DFT-r2SCAN predicts that TiTaSi2 (space group P4/mmm) (remark: doubtful) has an average Fermi velocity of 4.928 10⁵ m/s.
DFT (LDA) predicts that TiNiSi (space group F-43m) has an electron effective mass m* of 0.85 mₑ.
DFT-PBE predicts that AlBP2 (space group P-4m2, tetragonal) ((110) plane strained biaxially by -0.75%) (remark: without LO-TO splitting) has a highest Γ-point phonon frequency of 661 cm-1.
DFT (LDA) predicts that Ti2AlC MAX phase (space group P6_3/mmc, hexagonal) ((0001) plane strained biaxially by +2%) has a near-Fermi-level density of states (DOS, window half-width ≈ 0.2 eV) of 0.325 states/eV per atom, a strain energy of 11.31 meV per atom and a mean biaxial stress (tension positive) of 6.855 GPa.